First-principles data

crystal; symmetry; theory; signed inversion gap at the G0W0 level (negative when bands are inverted) [eV]; energy margin of the class assignment at the G0W0 level [eV]
Si2Te; Cmcm, no. 63; G₀W₀@HSE06 with spin-orbit coupling; 0.80; 0.80
Nb3Sb2Te5; I-43m, no. 217; G₀W₀@HSE06 with spin-orbit coupling; 1.43; 1.43
Sc2GaAs; Cmcm; G₀W₀@HSE06 with spin-orbit coupling; -0.45; 0.19
Be2TeS; I-42d; G₀W₀@HSE06 with spin-orbit coupling; 3.59; 3.59
cubic germanium(II) telluride; Fm-3m, no. 225; G₀W₀@HSE06 with spin-orbit coupling; 0.24; 0.24
SnTe (stannous telluride); Pnma, no. 62; G₀W₀@HSE06 with spin-orbit coupling; 1.08; 1.08
AgIn3As2S2; P-4m2; G₀W₀@HSE06 with spin-orbit coupling; 0.91; 0.91
In3SbTe2; Immm; G₀W₀@HSE06 with spin-orbit coupling; 0.26; 0.26